Si0.5Ge0.5(100)-2×1 with one H saturating the dangling bond of each dimer atom, etch step (*Ge)(*Si)GeF2 + HF(g) + H2O(g) → (*Ge)GeF3 + *SiH + H2O(g) (HF breaking the Ge-Si back bond, with H2O as the proton's relay; once the site has reacted with 1 HF), at the Ge that starts bonded to F at 1.75, F at 1.77, Si at 2.39 and Ge at 2.43 Å, whose 2.39 Å bond breaks, 1.22 nm² cell | r²SCAN+rVV10 (remark: its k-points omit Γ, so the gap may be too wide; one random arrangement of the alloy) | lowest unoccupied level of the slab (after the step, with any gaseous product gone, relative to vacuum) -3.86 eV
β-Si3N4(0001) with 6.0 OH and 6.0 NH per nm², reaction O-H* + InMe3 → O-InMe2* + CH4 (first ligand exchange), 1.50 nm² cell | HSE06-D3(BJ)//r²SCAN+rVV10 (remark: one edge is a state of the slab's back) | lowest unoccupied level of the slab (after the step, with any gaseous product gone, relative to vacuum) -1.51 eV
hydroxylated α-Al2O3(0001) surface bearing 15.3 bridging OH per nm², reaction O-GaEt2* + H2O → O-GaEt(OH)* + C2H6 (co-reactant's ligand exchange; following O-H* + GaEt3 → O-GaEt2* + C2H6; the grafted Ga is bonded to one O and one OH of the surface), 1.37 nm² cell | HSE06-D3(BJ)//r²SCAN+rVV10 | lowest unoccupied level of the slab (after the step, with any gaseous product gone, relative to vacuum) -0.89 eV
a-SiO2 slab with a trimethylsilyloxy surface density of 2.1/nm² and a surface OH density of 2.1/nm², etch step (*O)3Si(OSi(CH3)3) + H2O(g) → (*O)3Si(OH) + Si(CH3)3(OH)(g) (H2O replacing OSi(CH3)3), at the Si that starts bonded to O at 1.59, O at 1.61, O at 1.65 and O at 1.65 Å, whose 1.59 Å bond breaks, 1.45 nm² cell | HSE06-D3(BJ)//r²SCAN+rVV10 (remark: one patch of a glass that a learned potential made; one site of one small amorphous model) | lowest unoccupied level of the slab (after the step, with any gaseous product gone, relative to vacuum) -1.41 eV
aminated monoclinic HfO2(001), with 3.8 bridging NH2 and 3.8 bridging OH per nm², reaction N-H* + ZnEt2 → N-ZnEt* + C2H6 (first ligand exchange), 1.06 nm² cell | HSE06-D3(BJ)//r²SCAN+rVV10 | lowest unoccupied level of the slab (after the step, with any gaseous product gone, relative to vacuum) -1.66 eV
H-terminated GaP(001)-(2×2), reaction Zn(C2H5)2(g) + H* → ZnC2H5* + C2H6(g) (exchange with a surface group; the molecule's C atom bonds to the surface group's H atom, and the rest of the molecule stays on the surface) at a surface P atom, one H on each dimer, 1.18 nm² cell | HSE06-D3(BJ)//r²SCAN+rVV10 (remark: its k-points omit Γ, so the gap may be too wide) | lowest unoccupied level of the slab (after the step, with any gaseous product gone, relative to vacuum) -2.71 eV
Ge(100)-2×1 with each dimer capped by one OH and one H and all OH aligned along one side of the row, etch step (*Ge)2(*GeH)Ge(OH) + HF(g) + H2O(g) → (*Ge)(*GeH)GeF(OH) + *GeH + H2O(g) (HF breaking the Ge-Ge back bond, with H2O as the proton's relay), at the Ge that starts bonded to O at 1.80, Ge at 2.44, Ge at 2.45 and Ge at 2.52 Å, whose 2.44 Å bond breaks, 1.28 nm² cell | r²SCAN+rVV10 (remark: its k-points omit Γ, so the gap may be too wide) | lowest unoccupied level of the slab (after the step, with any gaseous product gone, relative to vacuum) -4.01 eV
GaN(10-10) passivated with one NH2 group per top-layer Ga and one H atom per top-layer N, reaction N-GaMe2* + N → N-GaMe(CH2)* + NH (hydrogen abstraction by a radical; following N-H* + GaMe3 → N-GaMe2* + CH4; the grafted Ga is bonded to one N and one NH2 of the surface), 0.99 nm² cell | HSE06-D3(BJ)//r²SCAN+rVV10 | lowest unoccupied level of the slab (after the step, with any gaseous product gone, relative to vacuum) -2.32 eV